Computed values

formula  symmetry  case  method  electronic density of states near the Fermi level (within about 0.2 eV) [states/eV per atom]
(110)-oriented Mg8La surface  No. 139  13.6 Å slab  mBEEF  0.590